Simulation summary

According to r2SCAN, orthorhombic TiGe₃O₈ [Immm] has a magnetic moment of 0.00 μB per atom.
According to r²SCAN+rVV10, Y2Tc3Si [P63/mmc] has a magnetic moment of 0.00 μB per atom.
According to r2SCAN, Li3Pd2Tl4 [P-3m1] has a magnetic moment of 0.00 μB per atom.
At the r2SCAN level, tetragonal BaNd₂MnSeS₄ [I4/mcm] (remark: 4f moments left out) shows a magnetic moment of 0.00 μB per atom.
According to r²SCAN+rVV10, cubic Li₂CuSb [F4̄3m] has a magnetic moment of 0.00 μB per atom.
At the HSE06 level, CaScInO4 [Pnma] shows a magnetic moment of 0.00 μB per atom.
At the r2SCAN level, monoclinic CuAgP₄ [P2₁/c] shows a magnetic moment of 0.00 μB per atom.
At the r2SCAN level, Bi3Re3O11 [Pn-3] shows a magnetic moment of 0.00 μB per atom.
At the revTPSS level, fluorite-type cobalt disilicide [Fm3̄m] shows a magnetic moment of 0.00 μB per atom.
At the r2SCAN level, monoclinic sodium lutetium tetrafluoride [P2₁/m] shows a magnetic moment of 0.00 μB per atom.
According to r2SCAN, cubic CaAl₃ [Pm3̄m] has a magnetic moment of 0.00 μB per atom.
At the r²SCAN+rVV10 level, rhombohedral HfSnO₃ [R3m] shows a magnetic moment of 0.00 μB per atom.